Formula; Case; Functional; Shortest bond from adsorbate O to surface Re [Å]; Largest Δd(C-O) on adsorption [Å]; Largest Δd(C-H) on adsorption [Å]
EtOH adsorbed on bare Re(0001); coverage 0.95 per nm², intact; r²SCAN+rVV10; 2.30; 0.028; 0.011